With r2SCAN+rVV10, we obtain for the neutral V<sub>Co</sub> defect in NiCo<sub>2</sub>Ta (P4/mmm) (32-atom cell, chemical potentials of the pure elements) (remark: doubtful: it includes the strain energy of another functional's geometry) a ΔE<sub>f</sub> of 2.10 eV.
With mBEEF, we obtain for the (0 0 1) Zr<sub>2</sub>MgN<sub>3</sub> surface (Pnma) (slab thickness = 14.3 Å) (remark: doubtful: it includes the strain energy of another functional's geometry) a surface energy of 2.34 J/m².
With r2SCAN, we obtain for the (1 1 0) AuRhZr surface (I4mm) (slab thickness = 12.1 Å) a work function φ of 4.22 eV.
With MS1, we obtain for AuNiBa<sub>6</sub> (P-31c) an average DOS within approximately ±0.4 eV of the Fermi level of 0.904 states/eV per atom.
Calculations on ordered Cd<sub>0.25</sub>Hg<sub>0.75</sub>Se (I-42m) with r2SCAN0 yield a theoretical widest band gap in the vicinity of the Fermi level of 0.968 eV and a theoretical HOMO-LUMO gap of 0.968 eV.
With PET-OMAD-S (machine-learned potential), we obtain for the neutral V<sub>Rh</sub> defect in GaRhMg<sub>4</sub> (I4/mcm) (24-atom cell, chemical potentials of the pure elements) a ΔE<sub>f</sub> of 1.81 eV.
With LDA, we obtain for the (1 1 0) Ga<sub>2</sub>CuPdBa surface (P4/nmm) (slab thickness = 10.9 Å) a work function φ of 3.46 eV.
With PET-OMat-S (machine-learned potential), we obtain for the (0 1 0) Au<sub>4</sub>HfSc surface (C2/m) (slab thickness = 3.5 Å) a surface energy of 1.41 J/m².